Simulation summary

Within PBE, the (010) facet of monoclinic ZrO$_{2}$ (space group P2$_{1}$/c, no. 14) (t$_{film}$ = 5.2 Å) is found to have an average nearest-neighbor distance ⟨d$_{NN}$⟩ of 1.974 angstrom, a z$_{max}$ − z$_{min}$ of the slab's atomic positions of 4.146 angstrom and a minimum nearest-neighbour distance of 1.928 angstrom.